r²SCAN+rVV10 gives Co_Hf in free-standing monolayer 1T-HfSe$_2$ (remark: depends on the cell's size; a carrier spreads over the cell; not checked against measurements) a formation energy when neutral (from hcp Co and hcp Hf) of 4.83 eV.
PBE0-D3(BJ)//ωB97X-D3(BJ) gives the gas-phase dissociative electron attachment e⁻ + MgCp(iPr) → MgCp + iPr⁻ (remark: not checked against measurements) a thermochemical threshold energy at 0 K of 2.43 eV.
rev-vdW-DF2 predicts that S in place of one Al atom in the top plane of the Al-terminated NiAl(100) surface (remark: metastable, as the impurity lies over 1 eV lower away from the site) has a height of S above the clean surface's top atoms of -0.18 Å, a displacement of S from the lattice site of 0.18 Å, a distance from S to the nearest Ni of 2.30 Å, a distance from S to the nearest Al of 2.70 Å, a Bader charge of S of -0.77 e and a largest displacement of a host atom of 0.11 Å.
r²SCAN+rVV10 gives the reaction Br* + H* → HBr (ligand's removal by adsorbed hydrogen; following HBr → Br* + H*) on bare Ta(110) (1.23 nm² cell) (remark: not checked against measurements; no saddle was found) an activation barrier of 4.16 eV.
ωB97X-D3(BJ) predicts that the transition state of the gas-phase protolysis SiBr3OH + H2O → SiBr2(OH)2 + HBr (singlet path) has a magnitude of the imaginary frequency of 158 cm-1 and a total Hirshfeld charge on the first reactant's atoms of -0.26 e.
transition-state theory on ωB97M-V//r²SCAN+rVV10 with a CCSD(T) cluster correction predicts that the reaction C-H* + ZnEt2 → C-ZnEt* + C2H6 (ligand exchange on a hydrogen-ended surface) on diamond(111) with full H coverage, i.e. one H for each top C atom (0.88 nm² cell) (remark: not checked against measurements) has a log10 of the rate constant of crossing the barrier in s⁻¹ (from the adsorbed state, 300 °C) of -11.5 and a log10 of the rate constant of crossing the barrier in s⁻¹ (from the adsorbed state, 400 °C) of -7.9.
optB88-vdW//rev-vdW-DF2 predicts that H$_2$O* → OH* + H* on acac-precovered Ir(211) (1.6 acac/nm²) (1.82 nm² cell, acac: acetylacetonate) (remark: not checked against measurements; the layer rearranges into a lower form than its reference; the layer has a lower arrangement that the search missed; the search may have missed a lower arrangement of the layer) has a reaction energy (each species adsorbed separately) of -0.48 eV.
r²SCAN+rVV10 predicts that a shorted capacitor of wurtzite Al0.67Sc0.33N (0001) between Ru(0001) electrodes (8 cation planes thick, ordered alloy with zigzag chains of the rarer cation, hcp Ru strained to fit the film, abrupt single-domain model, with 2/3 N added for each outermost cation at its top interface, polarized toward the top interface, at the interface that the polarization points toward) (remark: not checked against measurements) has an areal density of contacts from the film's Al to the electrode's Ru of 3.6 per nm², a shortest length of contacts from the film's Al to the electrode's Ru of 3.11 Å and a mean length of contacts from the film's Al to the electrode's Ru of 3.15 Å.
HSE06-D3(BJ)//r²SCAN+rVV10 predicts that the etch step SF6(g) → 2 F (each on 1 In) + SF4 (near the surface, with no covalent bond to it) (SF6 breaking its S-F bond) on clean InP(110) (1.47 nm² cell) (remark: not checked against measurements; a spin crossing wasn't calculated) has an activation barrier (from the adsorbed state) of 1.37 eV, a transition-state energy (relative to the separated reactants) of 1.08 eV and an overall barrier (largest rise from any state to a later one) of 1.37 eV.
PBEsol predicts that the band of the skeletal bend at CH bonded to two C and Si (mixed with the Si-C stretch of CH bonded to two C and Si; bend of CH bonded to two C; the lower in wavenumber of 2 such; one mode per cell) at the reacting site after the step Si-H* + CoCp2 → Si-C5H5* + CoH(C5H5) on (2×1)-reconstructed Si(100) surface with each dimer atom capped by a single H (1.2 nm² cell) (remark: not checked against measurements; the product may have lower forms) has an infrared intensity (per cell, field normal to the surface) of 22 km/mol.
RPBE//rev-vdW-DF2 predicts that the reaction Ru(Me-amd)2(CO)2* → Ru(Me-amd)(CO)2* + Me-amd* on Ru(0001) precovered with 3.8 NH per nm² (1.59 nm² cell, Me-amd: N,N'-dimethylacetamidinate) (remark: the barrier may be far too high, as the path may not begin at the reactant's lowest pose; the clean surface was searched harder than the layer; DFT didn't follow the whole path) has an energy of the transition state less that on the clean surface, both relative to the gas of 1.47 eV.
PBEsol ΔSCF on r²SCAN+rVV10 geometries predicts that a C atom (in C2H5S; bonded to 2 H, C and S) of reacted EtSH (split into C2H5S (on Zr) and H (on O)) on bare monoclinic ZrO2(001) (coverage 0.93 per nm²) (remark: its lab check passed, but had no case like this; the surface is metastable, as it has a lower form; other products may be lower) has a core-level C 1s binding energy (from the vacuum level of the adsorbate-free surface, calibrated to one measured line) of 290.31 eV.